Simulation summary

HSE06 on r2SCAN geometries gives a hydroxyl's O at interstitial H (charge +1) in amorphous In-Zn-O with In:Zn = 2:1 (remark: such values missed their lab check; a learned potential made the glass; some sites aren't minima in HSE06; some sites include a lasting rearrangement of the glass) an average absolute ¹⁷O quadrupole coupling constant C_Q for 32 sites of 5.28 MHz, a lowest absolute value of C_Q(¹⁷O) across 32 sites of 3.07 MHz, a largest absolute ¹⁷O NQCC (C_Q) of 32 oxygen sites of 7.23 MHz, a standard deviation (1σ) of the magnitude of the ¹⁷O quadrupolar coupling constant C_Q over 32 sites of 0.94 MHz, an average absolute quadrupolar coupling constant C_Q of O-17, 5 sites bonded to 2 In of 5.36 MHz and a 10-site mean of the magnitude of C_Q = eQV_zz/h for O-17 bound to 2 In and 1 Zn of 4.93 MHz.
LAK on r2SCAN geometries gives a hydroxyl's O at interstitial H (charge -1; with two electrons trapped on metals) in amorphous In-Ga-O with In:Ga = 2:1 (remark: such values missed their lab check; a learned potential made the glass; most sites may ionize in a larger cell; some sites aren't minima in HSE06; some sites include a lasting rearrangement of the glass; most sites are probably less stable than at charge +1) an average absolute ¹⁷O quadrupole coupling constant C_Q for 33 sites of 5.63 MHz, a lowest absolute value of C_Q(¹⁷O) across 33 sites of 3.70 MHz, a largest absolute ¹⁷O NQCC (C_Q) of 33 oxygen sites of 7.19 MHz, a standard deviation (1σ) of the magnitude of the ¹⁷O quadrupolar coupling constant C_Q over 33 sites of 1.02 MHz, an average absolute quadrupolar coupling constant C_Q of O-17, 5 sites bonded to 2 In of 6.17 MHz and a 10-site mean of the magnitude of C_Q = eQV_zz/h for O-17 bound to 2 In and 1 Ga of 5.75 MHz.
LAK on r2SCAN geometries predicts that the O atom (of those within 4 Å) whose 1s level changes most at an O vacancy (charge +2) in InGaZnO4 in the amorphous state (remark: such values missed their lab check; a learned potential made the glass; some sites include a lasting rearrangement of the glass) has an average absolute quadrupolar coupling constant C_Q of O-17, 3 sites bonded to 3 In of 5.18 MHz, a 7-site mean of the magnitude of C_Q = eQV_zz/h for O-17 bound to 1 In and 2 Ga of 4.99 MHz and a mean magnitude of the nuclear quadrupole coupling constant C_Q of ¹⁷O over the 8 sites bonded to 1 In, 1 Ga and 1 Zn of 4.72 MHz.
HSE06 on r2SCAN geometries gives the O atom (of those within 4 Å) whose 1s level changes most at an O vacancy (charge 0) in amorphous In-Ga-Zn oxide (In:Ga:Zn = 1:1:2) (remark: such values missed their lab check; a learned potential made the glass; some sites may ionize in a larger cell; some sites aren't minima in HSE06; some sites include a lasting rearrangement of the glass) a mean magnitude of the nuclear quadrupole coupling constant C_Q of ¹⁷O over the 3 sites bonded to 1 In, 1 Ga and 1 Zn of 5.32 MHz and a mean magnitude of the nuclear quadrupole coupling constant C_Q of ¹⁷O over the 7 sites bonded to 1 In, 1 Ga and 2 Zn of 2.99 MHz.